Computed values

crystal & symmetry & experiment & theory & calculated least direct gap [eV] & calculated band gap with spin-orbit coupling [eV] \\
\hline
zinc-blende GaP & F-43m & smallest direct gap = 2.74 eV (gap at the Γ point), band gap = 2.24 eV (p-type) & HSE06 hybrid DFT & 2.78 & 2.23 \\